ordered Hf0.75Ti0.25O2 (space group P-43m) by GGA-PBEsol -> static dielectric constant κ 31.2
FeTi6SbO16 (space group C2/m) by r²SCAN+U, with PBEsol+U's ε∞ -> static dielectric constant κ 107.5
KNaNbOF5 (space group Pna21) by r²SCAN -> static dielectric constant κ 5.6
MnTe2O5 (space group Pbcn) by r²SCAN+U, with HSE06's ε∞ -> static dielectric constant κ 14.8